DFT results

[rev-vdW-DF2 on r2SCAN+rVV10 geometries] hydrogenated amorphous silicon carbonitride (a-SiCN:H, 21 at.% H, Si46N32C26H28 cell), one N2 molecule (remark: not checked against measurements; the glass is a bond-switching model; for the intact gas, which may also react with the glass; may be too low, as a cell with no path isn't counted; in some cells the gas only turns or shifts at the saddle, or the gas is partly an ion, which semilocal DFT favours, or counted from a lower form of the glass, or the top is approximate, as no saddle converged): median diffusion activation energy ED (4 cells, maximum along the most favourable pathway through the glass, measured from the most stable site) = 2.16 eV
[rev-vdW-DF2 on r2SCAN+rVV10 geometries] SiBCN glass (H atomic fraction 8%, model stoichiometry Si28B24N54C8H10), one CH4 molecule, passing through a ring of 8 Si, 3 B and 11 N at one cell's bottleneck, centered 1.61 Å from the nearest atom of the glass before gas insertion, closest approach H to H 1.89 Å (remark: not checked against measurements; the glass is a bond-switching model; for the intact gas, which may also react with the glass; counted from a lower form of the glass): migration energy Em (deepest site to the peak of the lowest-barrier path across the glass) = 2.40 eV